Task: estimate the r²SCAN+U shifted to the HSE06 gap result for triclinic MnIn(BO₃)₂ [P1̄, no. 2].
Answer: energy at which direct absorption first reaches 1 per micrometre 3.25 eV, calculated absorption onset relative to the band gap 0.10 eV, energy at which direct absorption first reaches 10 per micrometre 4.16 eV, direct optical absorption coefficient α at λ = 589 nm 0.00 per μm and η_max of an ideal 0.5 μm thick solar cell (direct transitions only) 1.4 %

Q: What does DFT-r2SCAN give for hexagonal Ba₅Ta₂O₉Cl₂ [P6₃/mmc, no. 194]?
A: The Vzz at the Ta nucleus is 13.7 ×10²¹ V/m², the ηQ(Ta) is 0.00, the size of the Ta NMR quadrupolar coupling CQ is 1049 MHz, the highest NQR transition frequency for Ta is 225 MHz, the Vzz at the Cl nucleus is -0.44 ×10²¹ V/m² and the ηQ(Cl) is 0.00.

Q: What does DFT-r2SCAN give for hexagonal Y₃Mg₃PdCuAl [P6̄, no. 174]?
A: The unscreened Drude plasma energy is 3.57 eV, the minimum Drude plasma frequency over polarization directions is 2.69 eV, the energy of the lowest plasmon mode is 12.09 eV, the plasmonic quality factor −ε1/ε2 at 633 nm is 0.35, the solar absorptivity of the opaque material is 36 % and the luminous transmittance T_lum for a 10 nm thin film is 27 %.

Q: What does DFT-r2SCAN give for tetragonal LaMgGeSi [I4₁/amd, no. 141]?
A: The La 5d PDOS per atom integrated over occupied states is 2.4, the barycentre of the filled part of the La 5d band referenced to the Fermi energy is -2.39 eV, the La 4f PDOS per atom integrated over occupied states is 0.2, the barycentre of the filled part of the La 4f band referenced to the Fermi energy is -1.57 eV, the Ge 4s PDOS per atom integrated over occupied states is 1.5 and the barycentre of the filled part of the Ge 4s band referenced to the Fermi energy is -8.72 eV.

Task: estimate the DFT-r2SCAN result for monoclinic Pt₃BBi [C2/m, no. 12].
Answer: Vzz at the B nucleus 0.45 ×10²¹ V/m², ηQ(B) 0.74, size of the B NMR quadrupolar coupling CQ 0.441 MHz, highest NQR transition frequency for B 0.240 MHz, Vzz at the Bi nucleus 33.4 ×10²¹ V/m² and ηQ(Bi) 0.70

Q: What does DFT-r2SCAN give for tetragonal Eu₂TeF₂ [I4/mmm, no. 139]?
A: The atomic volume is 22 Å3/atom.

Task: estimate the DFT-r2SCAN result for orthorhombic Sr₂NiAgAs₄ [Amm2, no. 38].
Answer: atomic volume 22 Å3/atom

Q: What does DFT-r2SCAN give for tetragonal CaY₂Ga₉ [P4/mmm, no. 123] (remark: metallic, and in good metals electrons carry most of the heat)?
A: The bulk modulus divided by modulus of rigidity is 1.59, the longitudinal acoustic velocity is 4.40 km s⁻¹, the sound velocity vT (shear mode) is 2.57 km s⁻¹, the mean acoustic wave velocity is 2.85 km s⁻¹, the Debye temperature TD is 316 K and the κph,min is 0.74 W/mK.

Task: estimate the DFT-r2SCAN result for hexagonal Ta₄SnGeC₂ [P6̄m2, no. 187].
Answer: Im ε_inter at ħω = 3 eV 13 and Im ε_inter at ħω = 5 eV 12

Task: estimate the DFT-r2SCAN result for monoclinic Ca₂Ag₂Au₃ [C2/m, no. 12].
Answer: Im ε_inter at ħω = 0.5 eV 69, Im ε_inter at ħω = 0.75 eV 48, Im ε_inter at ħω = 1 eV 31, Im ε_inter at ħω = 1.25 eV 27, Im ε_inter at ħω = 1.5 eV 21 and Im ε_inter at ħω = 2 eV 10

Q: What does DFT-HSE06 give for orthorhombic Rb₄Cl₃F [Cmmm, no. 65]?
A: The calculated band gap Eg is 6.1 eV.

Task: estimate the DFT-r2SCAN result for monoclinic NiPt₅ [C2/m, no. 12].
Answer: magnetisation μ0M 0.39 T and spin polarization of the density of states at the Fermi level -28 %

Task: estimate the DFT-HSE06 result for monoclinic Ge₂TeS₂ [Cc, no. 9].
Answer: calculated band gap Eg 1.9 eV

Q: What does r²SCAN+rVV10 give for trigonal Ba₆N₃H₂Cl [P3̄m1, no. 164]?
A: The atomic volume is 25 Å3/atom.

Task: estimate the DFT-r2SCAN result for tetragonal CaRh₂GaSn [P4/nmm, no. 129].
Answer: perceptual lightness L* 80, CIE a* -4, CIELAB yellow-blue coordinate b* 4 and chroma C* 5

Q: What does DFT-r2SCAN give for hexagonal MgRh₃B [P6₃/mmc, no. 194]?
A: The abs. cross section per particle volume (small sphere in water, 400–700 nm) is 15 μm²/μm³ and the abs. cross section per particle volume (small sphere in water, 700–1350 nm) is 4.8 μm²/μm³.